compound  symmetry  functional  magnetic moment [Bohr magnetons per atom]
Bi3H4MnNS6  R3  hybrid DFT (HSE06)  0.33